{"formula": "reaction cyclo[C(CHCH2)CHCHCHCH]* → cyclo[C(CCH2)CHCHCHCH]* + H* on Ni-terminated δ-Ni2Si(100) (axes b < a < c) precovered with 15.3 Si per nm²", "case": "1.05 nm² cell", "xc": "optB88-vdW//rev-vdW-DF2", "remark": "not checked against measurements; the surface itself rearranges", "reaction energy (each species adsorbed separately) [eV]": 0.36}
{"formula": "amorphous SiO₂ with 4.1 OH/nm²", "case": "band of the symmetric C-H stretch of CH3 bonded to C (the lower in wavenumber of 2 such; one mode per cell) at the reacting site before the step (O)2Hf(NEtMe)2* + H2O → (O)2Hf(NEtMe)(OH)* + HNEtMe (earlier: Hf(NEtMe)4 binds at O-H and loses NEtMe as HNEtMe, then the grafted group loses NEtMe as HNEtMe to another O-H), 1.5 nm² cell", "xc": "r2SCAN+rVV10", "remark": "one small patch, and a learned potential made the glass", "mean length of the stretching bonds [Å]": 1.099, "Cartesian force constant between the bond's two atoms (along the bond) [eV/Å²]": 28.6}
{"formula": "bare W(110)", "case": "one impact of a neutral 50 eV Ar atom, incident at 55° from the normal, on a line that passes 1.26 Å from W at the top and 1.01 Å from W at the top, slab at 0 K", "xc": "r2SCAN molecular dynamics", "remark": "one trajectory, not a mean", "greatest depth of the Ar (below the host's highest atom, negative above it) [Å]": -1.17, "closest approach of the projectile to any W atom [Å]": 1.58, "greatest recoil energy of any of the slab's W atoms [eV]": 5.76}
{"formula": "HfO2", "sg": "Pca21", "case": "C on O's site next to Zr on Hf's site, charge +1, spin 1/2, on the O site with 4 Hf at a mean 2.18 Å, about C1 symmetry, nucleus: O with 3 Hf at 2.04 to 2.15 Å, 2.72 Å from the atom with the most spin", "xc": "r2SCAN on HSE06 geometries", "remark": "the electron may be partly the host's own", "quadrupole coupling eQVzz/h of ¹⁷O [MHz]": 1.50, "net spin on the atom (in its Voronoi cell) [electrons]": 0.037}
{"formula": "wurtzite AlN", "sg": "P63mc", "case": "S on N's site next to a vacancy of Al, charge +1, spin 3/2, about Cs symmetry, nucleus: N with 3 Al at 1.88 to 1.90 Å, with the most spin, mean of 3 alike", "xc": "DD-PBE0 on HSE06 geometries", "remark": "the ground state is unsure", "isotropic ¹⁴N hyperfine coupling a [MHz]": 9.56, "axial ¹⁴N hyperfine coupling b (A∥ = a + 2b) [MHz]": 12.4, "quadrupole coupling eQVzz/h of ¹⁴N [MHz]": 5.39, "net spin on the atom (in its Voronoi cell) [electrons]": 0.811}
{"formula": "clean Cu(100) single-crystal surface", "case": "ordered monolayer of the alcohol C12H26O (R-OH → RO* + ½ H2, R = dodecyl), 4.51 molecules per nm², 2 per cell", "xc": "BEEF-vdW on rev-vdW-DF2 geometries", "remark": "this kind of calculation missed its lab check; such changes were mostly too negative", "change in work function on coating [eV]": -0.98}
{"formula": "the aqueous cleavage of the Si-Si bond of Si(OH)3-Si(SiH3)(GeH3)2 (a cluster model of SiGe) by OH⁻", "case": "3 further explicit waters, etchant at 1 mol/L, associative path", "xc": "ωB97M-V/C-PCM//B3LYP-D4", "remark": "this method missed its lab check; in ωB97M-V/SMD it lies below a neighboring minimum, so is no barrier from that side", "Gibbs energy of the second transition state relative to the separated reactants (Si-Si breaks, 25 °C) [kJ/mol]": -5.0}
{"formula": "one Cd atom on free-standing graphene with a 555-777 divacancy", "xc": "rev-vdW-DF2 on r2SCAN+rVV10 geometries", "remark": "not checked against measurements", "barrier to pass through the sheet from where it lands [eV]": 7.27}
{"formula": "VF₂(OH)₂(H₂O)₂⁻ (aq)", "case": "distorted octahedral, triplet", "xc": "ωB97M-V/SMD//B3LYP-D4 with no outer waters", "intrinsic atomic orbital charge on V [e]": 1.45, "mean intrinsic atomic orbital charge per F ligand [e]": -0.73, "mean intrinsic atomic orbital charge per hydroxide ligand [e]": -0.60, "mean intrinsic atomic orbital charge per water ligand [e]": 0.11, "intrinsic atomic orbital charge on the most positive H [e]": 0.428, "spin population on V": 1.95}
{"formula": "gas-phase protolysis TaH3Cp2 + HCOOH → TaH3(HCOO)Cp + CpH", "xc": "r2SCAN-D4//ωB97X-D3(BJ)", "remark": "the same calculation in ωB97M-V missed its lab check on transition metals' reaction enthalpies", "reaction enthalpy at 298 K [kJ/mol]": 71.3}
{"formula": "tetragonal N₃Ta₄", "sg": "I4/mmm", "case": "point defect Hᵢ, under 1 bar of H2, if no compound forms", "xc": "r²SCAN", "remark": "not checked against measurements", "log10 of the solubility in H atoms per host atom (100 °C)": -3.4, "log10 of the solubility in H atoms per host atom (400 °C)": -3.6, "log10 of the solubility in H atoms per host atom (800 °C)": -3.6}
{"formula": "atomic F adsorbed on Al/Cu-terminated θ-CuAl2(101)", "xc": "detailed balance with unit sticking on r2SCAN+rVV10//rev-vdW-DF2", "remark": "the same calculation in rev-vdW-DF2 missed its lab check on binding energies", "log10 of the desorption rate constant in s⁻¹ (200 °C)": -42.6, "log10 of the desorption rate constant in s⁻¹ (300 °C)": -32.7, "log10 of the desorption rate constant in s⁻¹ (400 °C)": -25.8}
{"formula": "B4 OZn", "case": "vanadium at the Zn position, charge +1, spin 1, about C3v symmetry, nucleus: V with 4 O at 1.91 to 1.92 Å, part of the defect and with the most spin", "xc": "DD-PBE0 on HSE06 geometries", "remark": "not checked against measurements", "quadrupole coupling eQVzz/h of ⁵¹V [MHz]": 0.00}
{"formula": "amorphous Ga-Zn oxide (Ga:Zn = 1:2)", "case": "O atom (bonded to 1 Ga and 3 Zn at 1.84 to 2.30 Å), defect-free, quenched sample 3", "xc": "r²SCAN", "remark": "such values missed their lab check; a learned potential made the glass", "quadrupole coupling C_Q of ¹⁷O [MHz]": 3.26, "field-gradient asymmetry η": 0.61}
{"formula": "interfacial O-vacancy–NH complex at the monoclinic HfO₂(001)/amorphous SiO₂ interface", "case": "0.2 Å into the monoclinic HfO2 from interface 1", "xc": "HSE", "remark": "one site in one model; involves a charge at which the stack's own anions bond to each other; this method missed its lab check", "transition level above valence band of monoclinic HfO2 (+2/0) [eV]": 1.05}
{"formula": "Hg(C₃H₂O₄)(OH)(H₂O)⁻ (aq)", "case": "T-shaped, singlet, ligand bound by 1 carboxyl O; ligand, in any protonation state: malonate", "xc": "ωB97M-V/SMD//B3LYP-D4 with no outer waters", "Wiberg bond order from Hg to the ligand's carboxyl O": 0.34, "Wiberg bond order from Hg to hydroxide": 0.48}
{"formula": "a-Si₂N₂O (1.7 NH₂ nm⁻², 3.4 OH nm⁻², 3.4 NH nm⁻²)", "case": "etch step (*O)SiF3 + HCl(g) → *OH + SiClF3(g) (HCl breaking the last Si-O back bond; once the site has reacted with 2 HF; the site also has a dative bond to *NH2), at the Si that starts bonded to F at 1.64, F at 1.64, F at 1.67, N at 1.75 and O at 1.77 Å, whose 1.77 Å bond breaks, 1.18 nm² cell", "xc": "RPBE//r2SCAN+rVV10", "remark": "not checked against measurements; includes a rearrangement after desorption; its edge-sharing tetrahedra may be unusually reactive; one patch of a glass that a learned potential made; one site of one small amorphous model; the by-product is still bonded; the reference surface relaxed to a lower form; the surface is metastable, as it has a lower form", "desorption energy of the gaseous product [eV]": -1.38}
{"formula": "rhombohedral Bi2Te3", "sg": "R-3m", "case": "interstitial Na, with the pure elements as reservoirs", "xc": "r2SCAN+rVV10 with HSE06 band edges", "remark": "a lower state may be missing; not checked against measurements", "formation energy with Fermi level in mid gap [eV]": -1.27, "most stable charge with Fermi level in mid gap [e]": 1}
{"formula": "transition state of the gas-phase ligand exchange SiH(N(CH3)2)3 + BH3 → SiH2(N(CH3)2)2 + BH2N(CH3)2", "case": "singlet path", "xc": "ωB97X-D3(BJ)", "B-N distance (forming bond) [Å]": 1.49, "B-N Mayer bond order (forming bond)": 0.95}
{"formula": "an O vacancy near the interface of amorphous SiO2 on monolayer MoS2", "case": "4.1 Å into the amorphous SiO2 from interface 1, at a site bonded to 2 Si, Fermi level at the VBM of monolayer MoS2, against O2 molecules", "xc": "r2SCAN+rVV10", "remark": "one site in one model; not checked against measurements", "formation energy (charge +1) [eV]": 7.40, "formation energy (charge 0) [eV]": 5.40}
{"formula": "bare, unpassivated (100) TiN", "case": "Co atom (in C6H5CoO; bonded to 6 C, and to Ti of the surface) of the adsorbed product of the step CoCp(CO)2 → Co(C5H5)(CO)* + CO*, coverage 0.86 per nm²", "xc": "PBEsol ΔSCF on r2SCAN+rVV10 geometries", "remark": "its lab check passed, but had no case like this; its calibration, in a metal, may not carry over; the product may have lower forms; less sure for a transition metal in a compound", "core-level Co 2p3/2 binding energy (from the Fermi level, calibrated to one measured line) [eV]": 778.73}
{"formula": "Ga vacancy point defect near the junction of GaN(0001) and Al₀.₂₅Ga₀.₇₅N lattice-coherent with it in the plane", "case": "1.0 Å into the Al0.25Ga0.75N from interface 2, the N face, (000-1), of GaN against Al0.25Ga0.75N, at a site bonded to 4 N, Fermi level at the VBM of GaN, against α-Ga", "xc": "r²SCAN", "remark": "one site in one model; not checked against measurements", "formation energy (charge 0) [eV]": 7.46, "formation energy (charge -1) [eV]": 8.37, "formation energy (charge -2) [eV]": 9.65, "formation energy (charge -3) [eV]": 11.32}
{"formula": "aqueous Si(OH)₂F-OSi(OH)₃ + H₃PO₄ reaction (Si–O cleavage, SiO₂ cluster model)", "case": "3 further explicit waters, etchant at 1 mol/L, associative path", "xc": "ωB97M-V/SMD//B3LYP-D4", "remark": "this method missed its lab check", "electronic energy of the reactant complex relative to the separated reactants [kJ/mol]": -74.8}
{"formula": "hydroxylated α-Al2O3(0001), with 5.1 terminal OH and 5.1 bridging OH per nm²", "case": "reaction O-H* + Si2Cl6 → O-Si(SiCl3)Cl2* + HCl (first ligand exchange; SiCl3 = trichlorosilyl), 1.37 nm² cell", "xc": "transition-state theory on r2SCAN+rVV10", "remark": "this method missed its lab check on barriers; a higher saddle may lie on the way", "log10 of the rate of crossing the barrier in s⁻¹ (from the gas at 1 Torr, per free site, 100 °C)": 3.9, "log10 of the rate of crossing the barrier in s⁻¹ (from the gas at 1 Torr, per free site, 200 °C)": 2.9, "log10 of the rate of crossing the barrier in s⁻¹ (from the gas at 1 Torr, per free site, 300 °C)": 2.2, "log10 of the rate of crossing the barrier in s⁻¹ (from the gas at 1 Torr, per free site, 400 °C)": 1.8, "log10 of the rate constant of crossing the barrier in s⁻¹ (from the adsorbed state, 100 °C)": 9.6, "log10 of the rate constant of crossing the barrier in s⁻¹ (from the adsorbed state, 200 °C)": 10.0}
{"formula": "clean GaSb(110) with adsorbed O₂", "case": "coverage 0.63 per nm², intact", "xc": "HSE06-D3//r2SCAN+rVV10", "remark": "the same calculation in r2SCAN+rVV10 missed its lab check; a bond of the surface opens", "adsorption energy (negative if bound) [eV]": -1.04}
{"formula": "a-In–Ga–Zn–O with cation ratio In:Ga:Zn = 2:3:1", "case": "H atom (neighbours Ga at 1.62 Å (which has 3 O), In at 2.17 Å (5 O); nearest O at 2.66 and 2.78 Å) at an O vacancy holding one H (charge 0; as H on metal; the missing O was bonded to 1 In, 2 Ga and 1 Zn; nearest metals Ga at 1.8 Å, Ga at 2.2 Å, In at 2.4 Å, Zn at 2.9 Å and Ga at 3.6 Å)", "xc": "r²SCAN", "remark": "not checked against measurements; a learned potential made the glass; it may ionize in a larger cell; this form is never the stable one in HSE06", "isotropic ¹H hyperfine coupling [MHz]": 6.4, "principal ¹H hyperfine value (smallest in size) [MHz]": 5.2, "principal ¹H hyperfine value (middle in size) [MHz]": 5.4, "principal ¹H hyperfine value (largest in size) [MHz]": 8.7}
{"formula": "an As vacancy near the interface of Al2O3 on In-terminated InAs(001)", "case": "8.2 Å into the InAs from interface 2, the lower cation-terminated (001) face of InAs against Al2O3, at a site bonded to 4 In", "xc": "HSE", "remark": "one site in one model; one charge is only metastable; a charge may be bound only by the small cell; this method missed its lab check; includes rebonding", "vertical level above valence band of InAs (charge -1 to -2) [eV]": 1.41, "relaxation energy after the vertical transition (charge -1 to -2) [eV]": 0.23, "vertical level above valence band of InAs (charge -2 to -1) [eV]": 1.13, "relaxation energy after the vertical transition (charge -2 to -1) [eV]": 0.05, "mass-weighted displacement ΔQ between the charge states (-1/-2) [amu^½ Å]": 6.7}
{"formula": "non-crystalline Ga-Zn oxide of metal composition Ga:Zn = 5:1", "case": "O atom (bonded to 3 Ga; 3.11 Å from the defect) at an O vacancy holding two H (charge +2; as one H on metal and a hydroxyl; the missing O was bonded to 3 Ga; nearest metals Ga at 1.8 Å, Ga at 2.0 Å, Ga at 2.2 Å, Ga at 3.1 Å and Zn at 3.6 Å)", "xc": "r²SCAN", "remark": "not checked against measurements; a learned potential made the glass; without the cell's charged background, about 0.2 eV higher per unit of positive charge; with the core hole its sign may differ", "initial-state O 1s binding-energy shift (relative to its element's mean in the defect-free film) [eV]": -0.11, "initial-state O 1s binding-energy shift (relative to the same atom without the defect) [eV]": 0.21}
{"formula": "metal-ferroelectric-metal stack of (111)-oriented Pca2_1 Hf₀.₅Zr₀.₅O₂ and Ir(111) electrodes at zero bias", "case": "6 cation planes thick, ordered alloy, fcc Ir strained to fit the film, abrupt single-domain model, polarization counted from cubic fluorite, with 1/2 O removed for each outermost cation at its top interface, polarized toward the top interface", "xc": "LDA on r2SCAN+rVV10 geometries", "remark": "not checked against measurements", "shift of the top interface's electron barrier from the stoichiometric interface's [eV]": -0.28}
{"formula": "(0001)-oriented β-Si₃N₄ with 6.0 NH₂ and 6.0 NH surface species per nm²", "case": "band of the Si-N stretch of NH bonded to Hf and Si (mixed with the twist of NH2 bonded to Hf and Si; one mode per cell) at the reacting site after the step N-H* + N-Hf(NH2)3* → (N)2Hf(NH2)2* + NH3 (earlier: HfCl4 binds at N-H and loses Cl as HCl, then NH3 replaces the grafted group's Cl with NH2, releasing HCl (three times)), 1.5 nm² cell", "xc": "r2SCAN+rVV10", "remark": "such values missed their lab check in r2SCAN+rVV10; the product may have lower forms", "harmonic wavenumber [cm-1]": 886}
{"formula": "4H-CSi", "case": "As_Si–Cl_C center, on the hexagonal site of C and the hexagonal site of Si, net spin 1 μB at charge +1 and 0 μB at charge 0", "xc": "HSE", "remark": "depends on the cell's size", "mass-weighted displacement ΔQ between the charge states (+1/0) [amu^½ Å]": 0.99, "largest displacement of an atom between the charge states (+1/0) [Å]": 0.14}
{"formula": "uncovered (0001) face of cobalt", "case": "surface Co atom (bonded to 9 Co, and to Mo of the adsorbate; level with the adsorbate-free surface's top heavy atom; one of 2 alike) beside the adsorbed product of the step MoCl3* → MoCl2* + Cl* (earlier: MoCl5 dissociates at its bond to Cl, then the fragment gives Cl to the face), coverage 1.19 per nm²", "xc": "r2SCAN+rVV10", "remark": "the product may have lower forms", "shortest bond length Co-Co [Å]": 2.38, "longest bond length Co-Co [Å]": 2.57, "bond length Co-Mo (to the adsorbate) [Å]": 2.21}